## gaseous NbO(OH), name: hydroxooxoniobium
binary-encounter-Bethe (BEB) theory on Hartree-Fock orbitals with an ωB97M-V threshold results
remark: not checked against measurements
total electron-impact ionization cross section Q_ion(8 eV): 0.0551 Å²
total electron-impact ionization cross section Q_ion(10 eV): 0.522 Å²
total electron-impact ionization cross section Q_ion(12 eV): 0.956 Å²
total electron-impact ionization cross section Q_ion(15 eV): 1.78 Å²

## gaseous VCp, name: (cyclopentadienyl)vanadium
binary-encounter-Bethe (BEB) theory on G0W0 levels//ωB97X-D3(BJ) results
remark: not checked against measurements
total electron-impact ionization cross section Q_ion(8 eV): 0.876 Å²
total electron-impact ionization cross section Q_ion(10 eV): 1.90 Å²
total electron-impact ionization cross section Q_ion(12 eV): 3.20 Å²
total electron-impact ionization cross section Q_ion(15 eV): 5.09 Å²
total electron-impact ionization cross section Q_ion(20 eV): 8.36 Å²
total electron-impact ionization cross section Q_ion(30 eV): 12.8 Å²

## gaseous Ge(dmae)2, name: bis(2-dimethylaminoethoxo)germanium
binary-encounter-Bethe (BEB) theory on G0W0 levels//ωB97X-D3(BJ) results
remark: not checked against measurements
total electron-impact ionization cross section Q_ion(8 eV): 0.144 Å²
total electron-impact ionization cross section Q_ion(10 eV): 0.923 Å²
total electron-impact ionization cross section Q_ion(12 eV): 2.54 Å²
total electron-impact ionization cross section Q_ion(15 eV): 6.02 Å²
total electron-impact ionization cross section Q_ion(20 eV): 13.8 Å²
total electron-impact ionization cross section Q_ion(30 eV): 25.2 Å²

## gaseous Si(nPr)(OMe)2, name: dimethoxo(propyl)silicon
binary-encounter-Bethe (BEB) theory on G0W0 levels//ωB97X-D3(BJ) results
remark: not checked against measurements
total electron-impact ionization cross section Q_ion(8 eV): 0.0643 Å²
total electron-impact ionization cross section Q_ion(10 eV): 0.338 Å²
total electron-impact ionization cross section Q_ion(12 eV): 0.816 Å²
total electron-impact ionization cross section Q_ion(15 eV): 2.84 Å²
total electron-impact ionization cross section Q_ion(20 eV): 7.54 Å²
total electron-impact ionization cross section Q_ion(30 eV): 14.6 Å²

## gaseous GeH2(NCMe), name: (acetonitrile)dihydridogermanium
binary-encounter-Bethe (BEB) theory on G0W0 levels//ωB97X-D3(BJ) results
remark: not checked against measurements
total electron-impact ionization cross section Q_ion(8 eV): 0.111 Å²
total electron-impact ionization cross section Q_ion(10 eV): 0.928 Å²
total electron-impact ionization cross section Q_ion(12 eV): 1.98 Å²
total electron-impact ionization cross section Q_ion(15 eV): 3.48 Å²
total electron-impact ionization cross section Q_ion(20 eV): 6.00 Å²
total electron-impact ionization cross section Q_ion(30 eV): 9.38 Å²

## gaseous Mn(MeCp)(CO)3, name: tricarbonyl(methylcyclopentadienyl)manganese
binary-encounter-Bethe (BEB) theory on G0W0 levels//ωB97X-D3(BJ) results
remark: not checked against measurements
total electron-impact ionization cross section Q_ion(8 eV): 0.0235 Å²
total electron-impact ionization cross section Q_ion(10 eV): 0.626 Å²
total electron-impact ionization cross section Q_ion(12 eV): 1.56 Å²
total electron-impact ionization cross section Q_ion(15 eV): 3.37 Å²
total electron-impact ionization cross section Q_ion(20 eV): 8.60 Å²
total electron-impact ionization cross section Q_ion(30 eV): 17.0 Å²

## gaseous MoO2(NH2)(iPr-amd), name: amido(N,N'-diisopropylacetamidinato)dioxomolybdenum
binary-encounter-Bethe (BEB) theory on Hartree-Fock orbitals with an ωB97M-V threshold results
remark: not checked against measurements
total electron-impact ionization cross section Q_ion(8 eV): 0.00458 Å²
total electron-impact ionization cross section Q_ion(10 eV): 0.357 Å²
total electron-impact ionization cross section Q_ion(12 eV): 0.847 Å²
total electron-impact ionization cross section Q_ion(15 eV): 2.82 Å²
total electron-impact ionization cross section Q_ion(20 eV): 9.17 Å²
total electron-impact ionization cross section Q_ion(30 eV): 19.5 Å²

## gaseous Cu(acac)(SMe2), name: (acetylacetonato)(dimethyl sulfide)copper
binary-encounter-Bethe (BEB) theory on G0W0 levels//ωB97X-D3(BJ) results
remark: not checked against measurements
total electron-impact ionization cross section Q_ion(8 eV): 0.0812 Å²
total electron-impact ionization cross section Q_ion(10 eV): 0.845 Å²
total electron-impact ionization cross section Q_ion(12 eV): 1.97 Å²
total electron-impact ionization cross section Q_ion(15 eV): 4.51 Å²
total electron-impact ionization cross section Q_ion(20 eV): 10.6 Å²
total electron-impact ionization cross section Q_ion(30 eV): 19.8 Å²